First-principles data

According to r²SCAN, SrRuPF (P4/nmm, tetragonal) has a mean Bader charge (Sr) of 1.60 e, a mean Bader charge (Ru) of -0.14 e, a mean Bader charge (P) of -0.60 e and a mean Bader charge (F) of -0.87 e.
According to r2SCAN+U, PuAm6O12 (R-3, rhombohedral) has a volume of 15.0 Å³ per atom.
At the r²SCAN level, Mn2As (P4/nmm) shows an absorption of a small sphere in water (400 to 700 nm) of 15 μm²/μm³ and an absorption of a small sphere in water (700 to 1350 nm) of 4.8 μm²/μm³.
According to r²SCAN, Ba4Pd4In (P42/n, tetragonal) has a states at the Fermi level of 0.60 per eV per atom.
According to r²SCAN, MgHfSb (P4/nmm, tetragonal) has a resistivity times mean free path along worst axis of 221 ×10⁻¹⁶ Ω m².
At the r2SCAN+rVV10 level, C22H18F4I2N2S2 (P-1, triclinic) shows a field gradient Vzz (N) of -5.42 ×10²¹ V/m², a field gradient's asymmetry (N) of 0.41, a quadrupole coupling size (N) of 2.68 MHz, a highest NQR line (N) of 2.28 MHz, a field gradient Vzz (S) of -18.1 ×10²¹ V/m² and a field gradient's asymmetry (S) of 0.97.
According to r²SCAN, Sc6Ni2Au (Immm, orthorhombic) has a unscreened plasma energy of free electrons of 1.71 eV, a least unscreened plasma energy over polarisations of 1.53 eV, a lowest plasmon of 12.84 eV, a plasmonic quality −ε1/ε2 at 633 nm of 0.21, a sunlight absorbed by an opaque piece of 43 % and a daylight through a 10 nm film of 30 %.
According to r²SCAN, Ca2Pd2Bi (Immm, orthorhombic) has a permittivity at 633 nm (ε1) of 2.6 and a permittivity at 633 nm (ε2) of 18.
At the r2SCAN+U level, CoGaCrO4 (P4122, tetragonal) shows an electrons per atom (filled shells, Co 3d) of 7.2, a band centre from the valence band top (filled shells, Co 3d) of -2.70 eV, an electrons per atom (filled shells, Ga 4s) of 0.5, a band centre from the valence band top (filled shells, Ga 4s) of -6.37 eV, an electrons per atom (filled shells, Ga 4p) of 0.7 and a band centre from the valence band top (filled shells, Ga 4p) of -4.74 eV.
At the r2SCAN+U+rVV10 level, NiMn2O6 (P-31m, trigonal) shows an electron mass (in the ab plane) of 1.8 m_e and an electron mass (along c) of 1.5 m_e.
According to r2SCAN+rVV10, Rb2HfI2Cl4 (I4/mmm, tetragonal) has an electrons per atom (filled shells, Rb 4p) of 6.0, a band centre from the valence band top (filled shells, Rb 4p) of -9.61 eV, an electrons per atom (filled shells, Hf 5d) of 2.5, an electrons per atom (filled shells, I 5p) of 5.4, a band centre from the valence band top (filled shells, I 5p) of -0.89 eV and an electrons per atom (filled shells, Cl 3p) of 5.5.
At the r²SCAN level, CsRb6Au2O (P1) shows a mean Bader basin volume (Cs) of 93.6 Å³, a mean Bader basin volume (Rb) of 41.3 Å³, a mean Bader basin volume (Au) of 62.8 Å³ and a mean Bader basin volume (O) of 21.6 Å³.
At the HSE level, BaLaF6 (P-1, triclinic) shows a theoretical band gap of 2.82 eV.
According to r2SCAN+rVV10, Cs3Sm3PuS8 (R-3m) has a mean electron mass of 11.00 electron masses.
At the r²SCAN level, ZnNbF6 (P312) shows an electron density of states mass of 17 m_e, an effective density of conduction states at 300 K of 1.8e+21 per cm³, a distance to the next conduction band of its spin of 0.01 eV, a hole mass of 29 m_e, a hole density of states mass of 14 m_e and an effective density of valence states at 300 K of 1.3e+21 per cm³.
According to r²SCAN, δ′-LiAl3 (Pm-3m) has a nearest neighbours (Li–Al) of 2.83 Å.